Simulation summary

diffusion of oxygen along the Σ5 (310)[001] symmetrical tilt grain boundary in body-centered cubic tantalum
functional: RPBE
remark: the same calculation in r2SCAN missed its lab check
activation energy including any defect formation (along [001]): 1.01 eV
activation energy including any defect formation (along [1-30]): 1.01 eV
activation energy in the easiest direction minus the bulk's: 0.12 eV
activation energy in the easiest direction minus the bulk's, plus the segregation energy: -0.32 eV

amorphous Si3N4 with 4.3 NH2 and 4.3 NH per nm², etch step (*N)2(*NH)SiF + HCl(g) → (*N)(*NH)SiClF + *NH (HCl breaking the Si-N back bond (to *N)), at the Si that starts bonded to F at 1.61, N at 1.70, N at 1.78 and N at 1.82 Å, whose 1.78 Å bond breaks, 1.16 nm² cell
functional: r2SCAN+rVV10
remark: this method missed its lab check on barriers; a higher saddle may lie on the way; a proton is already shared or passed in the adsorbed state; its edge-sharing tetrahedra may be unusually reactive; one patch of a glass that a learned potential made; one site of one small amorphous model; the saddle covers only part of the step; the surface is metastable, as it has a lower form
activation barrier (from the adsorbed state): 1.41 eV